First-principles data

Calculations on monoclinic AlNbO4 (P2/c, No. 13) with HSE06 yield a highest Γ-point phonon frequency of the simulation cell of 861.7 cm^-1.

With GGA-PBEsol, we obtain for orthorhombic SnSeS (I212121, No. 24) a highest Γ-point phonon frequency of the simulation cell of 326.8 cm^-1 and a mixing enthalpy with respect to I-42d SnSe2 and I-42d SnS2 of 1.892 meV per atom.

Calculations on monoclinic Ba2Bi2O2Se3 (C2/m, No. 12) with r²SCAN yield a highest Γ-point phonon frequency of the simulation cell of 544.9 cm^-1.

Calculations on monoclinic RbSnInBr4Cl2 (C2, No. 5) with GGA-PBEsol yield a highest Γ-point phonon frequency of the simulation cell of 230.0 cm^-1.

With HSE03, we obtain for tetragonal Rb2CrF5 (P4/mmm, No. 123) ((001)-plane biaxial strain: +3%) a highest Γ-point phonon frequency of the simulation cell of 612.5 cm^-1, a maximum atom-resolved spin moment of 2.566 μB, a ΔE vs. the undeformed cell of 4.507 meV per atom and a mean in-plane normal stress in the tension-positive convention of 1.185 GPa.

With GGA-PBEsol, we obtain for K2GaCoO4 (Pm) (on the lattice of K2AuCoO4) a highest Γ-point phonon frequency of the simulation cell of 639.6 cm^-1 and a maximum atom-resolved spin moment of 1.564 μB.

Calculations on Fr2Rb4I5Br (C2/m) with r²SCAN yield a highest Γ-point phonon frequency of the simulation cell of 90.66 cm^-1 and a mixing enthalpy with respect to P-3m1 FrRb2Br3 and P-3m1 FrRb2I3 of 4.491 meV per atom.

Calculations on tetragonal Ta4Cr3RuN4 (I4mm, No. 107) with r²SCAN yield a highest Γ-point phonon frequency of the simulation cell of 615.1 cm^-1 and a mixing enthalpy with respect to P4/nmm TaCrN and P4/nmm TaRuN of 9.034 meV per atom.